[HSE06 hybrid DFT] Ga2Cr2Se5S (Cm) (remark: doubtful: it includes the strain energy of another functional's geometry): energy of mixing from CrGaSe3 and CrGaS3 in the Cmc21 structure = 5.197 meV/atom